Compound  Space group  System  Method  E_onset (α = 10 μm⁻¹) [eV]  Reflectivity at 589 nm [%]  RI at 589 nm  Im(ñ) at 589 nm  RI at 193 nm  Im(ñ) at 193 nm  experimental value
Ga3AlSe3S  P3m1  at 1.5 GPa  rev-vdW-DF2  2.711  29.17  3.346  0.081  1.958  2.395  -
B2 SrTe  -  at 1 GPa  TPSS  1.884  29.97  3.278  0.651  1.499  2.350  SrTe (Fm-3m) at ambient pressure: refractive index = 2.408 (at 589 nm)